DFT results

V5Pt (space group Cmmm) | HSE12s | lowest zone-center optical phonon frequency (negative if imaginary) 144.6 cm-1
Ga5AlN6 (space group Cmmm) | PBEsol | lowest zone-center optical phonon frequency (negative if imaginary) 154.4 cm-1
Ta2W2Nb (space group I4mm) | HSE06 | lowest zone-center optical phonon frequency (negative if imaginary) 63.73 cm-1
ZrNb2 (space group Cmcm) | r2SCAN | lowest zone-center optical phonon frequency (negative if imaginary) 70.16 cm-1
Cu2MnNi (space group I4/mmm) | HISS | lowest zone-center optical phonon frequency (negative if imaginary) 157.7 cm-1
MgPb4S3Se2 (space group I4mm) | PBEsol | lowest zone-center optical phonon frequency (negative if imaginary) 23.17 cm-1
AsIn6NP4 (space group R3), biaxially strained by +2% in the (0001) plane | SevenNet-l3i5+D3(BJ) (machine-learned potential) | lowest zone-center optical phonon frequency (negative if imaginary) 60.20 cm-1
AlTa5 (space group Cmmm) | SevenNet-l3i5 (machine-learned potential) (remark: doubtful: it relaxed to a cell whose proportions differ from the given one's by over 8%) | lowest zone-center optical phonon frequency (negative if imaginary) 42.66 cm-1
AlPd2Ta (space group P4/mmm), biaxially strained by +1% in the (001) plane | PET-OMat-S (machine-learned potential) | lowest zone-center optical phonon frequency (negative if imaginary) 103.6 cm-1
chalcopyrite AgGaSe2 (space group I-42d), +0.8% uniaxial strain along [110] | HSE06 | lowest zone-center optical phonon frequency (negative if imaginary) 30.91 cm-1
Cd2Ir3Zr2 (space group R-3m) | PBEsol | lowest zone-center optical phonon frequency (negative if imaginary) 70.52 cm-1
BaC2 (space group C2/c) | r2SCAN | lowest zone-center optical phonon frequency (negative if imaginary) 46.37 cm-1
Heusler Pd2SnY | SOGGA | lowest zone-center optical phonon frequency (negative if imaginary) 69.90 cm-1
CaPt2Zn3 (space group P6/mmm) | HSE06 | lowest zone-center optical phonon frequency (negative if imaginary) 87.06 cm-1
ZnNS3 (space group C2/m) | r2SCAN+D3(BJ) | lowest zone-center optical phonon frequency (negative if imaginary) -61.40 cm-1
zinc-blende CdTe, ε = +4.5% along [110], all other strain components zero | r2SCAN | lowest zone-center optical phonon frequency (negative if imaginary) 121.3 cm-1